DFT results

[r²SCAN+rVV10] a shorted capacitor of wurtzite Ga0.67Sc0.33N (0001) between B-ended TiB2(0001) electrodes, 8 cation planes thick, ordered alloy with zigzag chains of the rarer cation, AlB2-type TiB2 strained to fit the film, single domain, at the interface that the polarization points toward (remark: not checked against measurements; the electrode is strained by up to 5.3%; an electrode reconstructed; an interface reacted): 2D density of Ga(film)···B(electrode) close contacts = 7.0 per nm², shortest distance from a film gallium atom to an electrode boron atom = 2.27 Å, ⟨d⟩ of Ga(film)–B(electrode) contacts = 2.27 Å, 2D density of Sc(film)···B(electrode) close contacts = 21.1 per nm², shortest distance from a film scandium atom to an electrode boron atom = 2.64 Å, ⟨d⟩ of Sc(film)–B(electrode) contacts = 2.65 Å